| formula | symmetry | case | method | volume [Å³ per atom] |
|---|---|---|---|---|
| WMoTe4 | P-6m2 | +1.6% uniaxial strain along [1-100] | r2SCAN+rVV10 | 25.9 |